Calculated properties

Crystal, Symmetry, Functional, States at the Fermi level per eV per atom of its element (Mn 3d), States at the Fermi level per eV per atom of its element (Nb 4d), States at the Fermi level per eV per atom of its element (S 3p)
MnNb4S8, #194, r2SCAN meta-GGA, 0.21, 0.87, 0.14